First-principles data

crystal; space group; case; theory; remark; ΔE_sub [eV]
C15 NbCr₂; Fd3̄m; Na-for-Nb substitution (Na(Nb)), substituted fraction x = 1/8; PET-OMAD-S (machine-learned potential); -; 3.51
Si₅C₇; Pm; As-for-Si substitution (As(Si)) (site 5 of 5), substituted fraction x = 1/20; PET-OMat-S (machine-learned potential); -; 1.84
Ga₃PAsSb; P3m1; Ge-for-P substitution (Ge(P)) (site 1 of 2), substituted fraction x = 1/8; LDA; doubtful: it includes the strain energy of another functional's geometry; 0.70
GaAl₅N₄P₂; P3m1; As-for-P substitution (As(P)) (next to 4 Al), substituted fraction x = 1/8; MS1; doubtful: it includes the strain energy of another functional's geometry; 0.98